With r²SCAN, we obtain for Tl$_3$SbSe$_3$ (R3m) a formation energy of -0.43 eV/atom.
With SG4, we obtain for LaScC (Pmmn) a formation energy of -0.27 eV/atom.
Calculations on KB$_2$NbO$_6$ (R$\bar{3}$) with N12 yield a formation energy of -2.54 eV/atom.
With rVV10, we obtain for WVS2Te2 (P3m1, no. 156) a formation energy of -0.48 eV/atom.
With SevenNet-0 (machine-learned potential), we obtain for In2SnSTe2 (P3m1) a formation energy of -0.34 eV/atom.
Calculations on MnFeAl$_2$ (P4/mmm) with HSE06 (remark: doubtful: it relaxed to a cell whose proportions differ from the given one's by over 8%) yield a formation energy of -0.10 eV/atom.
With r2SCAN+rVV10, we obtain for MnCoPtAl (F$\bar{4}$3m) a formation energy of -0.73 eV/atom.
Calculations on kesterite copper zinc germanium sulfide (I$\bar{4}$) with PET-OMat-S (machine-learned potential) yield a formation energy of -0.46 eV/atom.
With AM05, we obtain for Ba2MgBi2 (Cmc21) (remark: doubtful: it includes the strain energy of another functional's geometry) a formation energy of -0.81 eV/atom.
Calculations on Ca$_4$SnTe$_5$ (I4/mmm) with optB86b-vdW (remark: doubtful: it includes the strain energy of another functional's geometry) yield a formation energy of -1.43 eV/atom.
Calculations on SrIrSn (P4/nmm) with r2SCAN+SOC yield a formation energy of -0.53 eV/atom.
With MS1, we obtain for BaNbSbO$_6$ (Cm) (remark: doubtful: it includes the strain energy of another functional's geometry) a formation energy of -2.42 eV/atom.
With PET-OMAD-S (machine-learned potential), we obtain for LiNa$_2$BN$_2$ (I4/mmm) a formation energy of -0.43 eV/atom.
Calculations on Nb$_3$Al$_5$ (Cmmm) with HSE06 (remark: doubtful: it includes the strain energy of another functional's geometry) yield a formation energy of -0.39 eV/atom.
With MS2, we obtain for LiAlCl4 (I-4) (remark: doubtful: it includes the strain energy of another functional's geometry) a formation energy of -1.79 eV/atom.
Calculations on Mg$_3$BeSeTe$_3$ (Pmm2) with HSE06 yield a formation energy of -0.96 eV/atom.
With rVV10, we obtain for ZrWS2Te2 (P3m1) a formation energy of -0.69 eV/atom.
With PBEsol, we obtain for NaLi$_2$O$_9$ (Imm2) a formation energy of -0.66 eV/atom.
Calculations on As4Se3 (R-3m) with rVV10 yield a formation energy of -0.07 eV/atom.
Calculations on CdBe$_4$S$_2$Se$_3$ (Imm2) with r2SCAN+D4 (remark: doubtful: it includes the strain energy of another functional's geometry) yield a formation energy of -0.98 eV/atom.
Calculations on BeCd$_2$Hg$_3$Te$_6$ (P3m1) with PBEsol yield a formation energy of -0.21 eV/atom.
Calculations on RbLiGeF$_6$ (P312) with LDA (remark: doubtful: it includes the strain energy of another functional's geometry) yield a formation energy of -2.95 eV/atom.
Calculations on Ba$_3$SrCo$_2$Pd$_2$N$_2$ (Fmmm) with PBEsol yield a formation energy of -0.46 eV/atom.
Calculations on CaSc$_2$HfO$_6$ (R$\bar{3}$) with BLYP yield a formation energy of -3.66 eV/atom.
With rev-vdW-DF2, we obtain for Tl$_2$PtF$_6$ (Fm$\bar{3}$m) (remark: doubtful: it includes the strain energy of another functional's geometry) a formation energy of -1.75 eV/atom.
Calculations on Ga$_3$AlN$_2$P$_2$ (Amm2) with MS1 yield a formation energy of -0.36 eV/atom.
Calculations on Mg$_2$Nb$_2$Se$_7$ (C2/m) with PBEsol yield a formation energy of -0.66 eV/atom.
Calculations on WPdPt (Cmcm) with PET-OMat-S (machine-learned potential) yield a formation energy of -0.23 eV/atom.
With LDA, we obtain for In$_2$Al$_2$PAs$_3$ (Cm) (remark: doubtful: it includes the strain energy of another functional's geometry) a formation energy of -0.32 eV/atom.
With rVV10, we obtain for Mg$_3$Te$_2$S (Cm) a formation energy of -0.98 eV/atom.
Calculations on HfZr$_5$In$_3$N$_3$ (Cm) with r2SCAN+rVV10+SOC yield a formation energy of -1.25 eV/atom.
Calculations on Ta$_3$S$_2$ (I4/mmm) with rev-vdW-DF2 yield a formation energy of -0.76 eV/atom.